Simulation summary

Formula	Case	Theory	Remark	Vacancy-assisted diffusion activation energy measured from the Ni self-diffusion value (difference of migration barriers, less the binding to the vacancy) [eV]
Ta_Ni in a-Ni50Zr50	unweighted average over sites	RPBE on r2SCAN geometries	the same calculation in r2SCAN missed its lab check; a learned potential made the glass; only 1 site gave a value; sites were chosen for an easy hop of the host's atom	-0.10
V on Ni's site in amorphous Ni55W45	mean over sites	r2SCAN meta-GGA	this method missed its lab check; a learned potential made the glass; only 1 site gave a value; sites were chosen for an easy hop of the host's atom	-0.17